First-principles data

Compound	System	Theory	Remark	Result
a-GaZnO (Ga:Zn = 1:1)	Zn atom (bonded to 4 O; 2.79 Å from the defect) at interstitial H (charge +1; as a hydroxyl; nearest metals Ga at 2.4 Å, Ga at 2.5 Å, Zn at 2.8 Å, Zn at 2.8 Å and Ga at 3.0 Å)	DFT (r2SCAN)	not checked against measurements; a learned potential made the glass; without the cell's charged background, about 0.2 eV higher per unit of positive charge; with the core hole its sign may differ	initial-state Zn 1s binding-energy shift (relative to its element's mean in the defect-free film) 0.35 eV; initial-state Zn 1s binding-energy shift (relative to the same atom without the defect) 0.25 eV
a single W adatom at an A step (with a square microfacet) of Cu(111)	-	DFT (PBEsol)	the adatom is metastable, as it's lower once it enters or rearranges the surface	energy at the step's foot relative to the terrace -1.288 eV